Within PBE0-D3(BJ), gaseous AuCl(PMe3) is found to have a permanent electric dipole moment of 9.11 D, a HOMO energy, E$_{HOMO}$ of -7.03 eV, a calculated HOMO-LUMO energy gap of 6.41 eV, a vibrational zero-point energy of 304.8 kJ/mol, a S° at T = 298 K of 409 J/(mol K) and an ω of the strongest IR band (harmonic) of 978 cm-1. an isolated pair of neutral Fe and Co atoms (lowest electronic state found, positive if the Co end is positive) was studied in scalar-relativistic r²SCAN, where its dipole moment μ at an interatomic distance of 0.25 Å equals 0.05 D, its dipole moment μ at an interatomic distance of 0.3 Å equals -0.88 D, its dipole moment μ at an interatomic distance of 0.35 Å equals -1.23 D, its dipole moment μ at an interatomic distance of 0.4 Å equals -2.79 D, its dipole moment μ at an interatomic distance of 0.45 Å equals -0.60 D and its dipole moment μ at an interatomic distance of 0.5 Å equals -0.41 D. Within PBE0-D3(BJ), gaseous Mo(NH2)6 is found to have a permanent electric dipole moment of 0.00 D, a HOMO energy, E$_{HOMO}$ of -6.31 eV, a calculated HOMO-LUMO energy gap of 4.41 eV, a vibrational zero-point energy of 414.4 kJ/mol, a S° at T = 298 K of 406 J/(mol K) and an ω of the strongest IR band (harmonic) of 498 cm-1. gaseous RhH(acac)2 (acac: acetylacetonate) was studied in ωB97X-D3(BJ), where its net dipole moment equals 0.28 D. Within scalar-relativistic r²SCAN, a single gas-phase pair of neutral K and Sn atoms (positive sign corresponds to δ+ on Sn, lowest electronic state obtained) is found to have a dipole moment μ at an interatomic distance of 0.25 Å of 2.31 D, a dipole moment μ at an interatomic distance of 0.3 Å of 2.87 D, a dipole moment μ at an interatomic distance of 0.35 Å of 3.14 D, a dipole moment μ at an interatomic distance of 0.4 Å of 3.68 D, a dipole moment μ at an interatomic distance of 0.45 Å of -3.35 D and a dipole moment μ at an interatomic distance of 0.5 Å of -3.62 D. gaseous BMe2I was studied in PBE0-D3(BJ), where its permanent electric dipole moment equals 1.95 D, its HOMO energy, E$_{HOMO}$ equals -7.23 eV, its calculated HOMO-LUMO energy gap equals 6.09 eV, its vibrational zero-point energy equals 202.5 kJ/mol, its S° at T = 298 K equals 340 J/(mol K) and its ω of the strongest IR band (harmonic) equals 1054 cm-1. Within PBE0-D3(BJ), gaseous CH2C(OH)CHCO is found to have a molecular dipole of 1.62 D, a HOMO eigenvalue of -6.21 eV, a calculated HOMO–LUMO energy gap of 5.05 eV, an E$_{ZPE}$ of 187.4 kJ/mol and a standard-state entropy at 298 K of 323 J/(mol K). Within PBE0-D3(BJ), gaseous Pd(CO)2 is found to have a permanent electric dipole moment of 0.56 D, a HOMO energy, E$_{HOMO}$ of -6.80 eV, a calculated HOMO-LUMO energy gap of 4.64 eV, a vibrational zero-point energy of 38.3 kJ/mol, a S° at T = 298 K of 323 J/(mol K) and an ω of the strongest IR band (harmonic) of 2147 cm-1. Within scalar-relativistic r²SCAN, an isolated pair of neutral N and Mg atoms (lowest electronic state found, positive if the Mg end is positive) is found to have a dipole moment μ at an interatomic distance of 0.3 Å of -1.58 D, a dipole moment μ at an interatomic distance of 0.35 Å of -1.46 D, a dipole moment μ at an interatomic distance of 0.4 Å of 1.61 D, a dipole moment μ at an interatomic distance of 0.45 Å of 1.86 D, a dipole moment μ at an interatomic distance of 0.5 Å of 1.73 D and a dipole moment μ at an interatomic distance of 0.6 Å of 1.38 D. Within ωB97M-V without VV10//ωB97X-D3(BJ), gaseous Au(PF3) (name: (trifluorophosphine)gold) is found to have a net dipole moment of 1.49 D. a single gas-phase pair of neutral H and Au atoms (positive sign corresponds to δ+ on Au, lowest electronic state obtained) was studied in scalar-relativistic r²SCAN, where its dipole moment μ at an interatomic distance of 0.3 Å equals 0.33 D, its dipole moment μ at an interatomic distance of 0.35 Å equals 0.41 D, its dipole moment μ at an interatomic distance of 0.4 Å equals 0.46 D, its dipole moment μ at an interatomic distance of 0.45 Å equals 0.49 D, its dipole moment μ at an interatomic distance of 0.5 Å equals 0.52 D and its dipole moment μ at an interatomic distance of 0.6 Å equals 0.56 D. gaseous Te(iPr)F (name: fluoro(isopropyl)tellurium) was studied in ωB97M-V without VV10//ωB97X-D3(BJ), where its net dipole moment equals 2.90 D. gaseous SiCpCl2 (name: dichloro(cyclopentadienyl)silicon) was studied in ωB97M-V without VV10//ωB97X-D3(BJ), where its net dipole moment equals 1.74 D. gaseous Ge(OH)(acac) (name: (acetylacetonato)(hydroxo)germanium) was studied in ωB97M-V without VV10//ωB97X-D3(BJ), where its net dipole moment equals 2.44 D. gaseous MoO2(HCOO)F was studied in ωB97X-D3(BJ), where its net dipole moment equals 3.59 D. Within ωB97M-V without VV10//ωB97X-D3(BJ), gaseous Rh(dmae)2 (name: bis(2-dimethylaminoethoxo)rhodium) is found to have a net dipole moment of 0.11 D. Within ωB97X-D3(BJ), gaseous Hf(OSiH2OSiH2CH3)(CH3O)(MeCp)2 is found to have a net dipole moment of 3.36 D. gaseous PH2Cl (name: chlorophosphine) was studied in ωB97M-V without VV10//ωB97X-D3(BJ), where its net dipole moment equals 1.46 D and its α$_{iso}$ (static, electronic) equals 6.33 Å³. gaseous TiHF3 (name: trifluorohydridotitanium) was studied in ωB97M-V without VV10//ωB97X-D3(BJ), where its net dipole moment equals 0.25 D. gaseous WF3 was studied in PBE0-D3(BJ), where its permanent electric dipole moment equals 0.00 D, its HOMO energy, E$_{HOMO}$ equals -6.55 eV, its calculated HOMO-LUMO energy gap equals 3.79 eV, its vibrational zero-point energy equals 15.3 kJ/mol, its S° at T = 298 K equals 318 J/(mol K) and its ω of the strongest IR band (harmonic) equals 692 cm-1. gaseous AlCpH2 (name: (cyclopentadienyl)dihydridoaluminium) was studied in ωB97M-V without VV10//ωB97X-D3(BJ), where its net dipole moment equals 1.88 D. Within ωB97M-V without VV10//ωB97X-D3(BJ), gaseous SiH2FI (name: fluoroiodosilane) is found to have a net dipole moment of 1.22 D. gaseous AsMe2(hmds) (hmds: bis(trimethylsilyl)amido) was studied in PBE0-D3(BJ), where its permanent electric dipole moment equals 0.86 D, its HOMO energy, E$_{HOMO}$ equals -6.56 eV, its calculated HOMO-LUMO energy gap equals 6.28 eV, its vibrational zero-point energy equals 797.0 kJ/mol, its S° at T = 298 K equals 620 J/(mol K) and its ω of the strongest IR band (harmonic) equals 974 cm-1. Within PBE0-D3(BJ), gaseous SiH3Et is found to have a permanent electric dipole moment of 0.91 D, a HOMO energy, E$_{HOMO}$ of -8.52 eV, a calculated HOMO-LUMO energy gap of 8.33 eV, a vibrational zero-point energy of 235.7 kJ/mol, a S° at T = 298 K of 298 J/(mol K) and an ω of the strongest IR band (harmonic) of 2207 cm-1.